When Mn$_{4}$GeSe$_{8}$ [R$\bar{3}$m] is calculated with DFT-r2SCAN, the Mn 3d orbital occupancy per atom is 5.3, the manganese 3d band centre (filled states only, Fermi level at zero) is -3.62 eV, the Ge 4s orbital occupancy per atom is 1.8, the germanium 4s band centre (filled states only, Fermi level at zero) is -7.40 eV, the Ge 4p orbital occupancy per atom is 2.0 and the Se 4p orbital occupancy per atom is 4.6.

When CaPr2B10O19 [C2] is calculated with DFT-r2SCAN, the Pr 5d orbital occupancy per atom is 1.1, the normalized first moment of the occupied Pr 5d projected density of states about the VBM is -2.81 eV, the B 2p orbital occupancy per atom is 1.1, the normalized first moment of the occupied B 2p projected density of states about the VBM is -5.25 eV, the O 2p orbital occupancy per atom is 4.9 and the normalized first moment of the occupied O 2p projected density of states about the VBM is -3.06 eV.

We ran DFT-r2SCAN on Ga$_{2}$Rh$_{2}$La$_{3}$ [Pbcm] and found that its Ga 4s orbital occupancy per atom is 1.2, its gallium 4s band centre (filled states only, Fermi level at zero) is -6.37 eV, its Ga 4p orbital occupancy per atom is 2.1 and its gallium 4p band centre (filled states only, Fermi level at zero) is -1.89 eV.

When In$_{2}$Au$_{5}$Sb$_{2}$ [P$\bar{1}$] is calculated with DFT-r2SCAN, the Au 5d orbital occupancy per atom is 9.6, the gold 5d band centre (filled states only, Fermi level at zero) is -4.62 eV, the In 5s orbital occupancy per atom is 1.5, the indium 5s band centre (filled states only, Fermi level at zero) is -5.03 eV, the In 5p orbital occupancy per atom is 1.8 and the indium 5p band centre (filled states only, Fermi level at zero) is -3.77 eV.

We ran r2SCAN+rVV10 on SrTeO3·H2O [P21/c] and found that its O 2p orbital occupancy per atom is 5.1 and its normalized first moment of the occupied O 2p projected density of states about the VBM is -2.19 eV.

We ran r2SCAN+rVV10 on ULa$_{6}$S$_{12}$ [R$\bar{3}$] and found that its La 5d orbital occupancy per atom is 1.7, its La 4f orbital occupancy per atom is 0.2, its normalized first moment of the occupied La 4f projected density of states about the VBM is -1.00 eV, its U 6d orbital occupancy per atom is 2.9, its U 5f orbital occupancy per atom is 2.8 and its normalized first moment of the occupied U 5f projected density of states about the VBM is -1.30 eV.

We ran DFT-r2SCAN on Mo$_{2}$RhAgO$_{8}$ [P$\bar{3}$m1] and found that its O 2p orbital occupancy per atom is 4.8 and its normalized first moment of the occupied O 2p projected density of states about the VBM is -3.74 eV.

When Ir$_{4}$ScCa$_{2}$Ge$_{3}$ [P$\bar{4}$m2] is calculated with DFT-r2SCAN, the Ge 4p orbital occupancy per atom is 3.0 and the germanium 4p band centre (filled states only, Fermi level at zero) is -4.00 eV.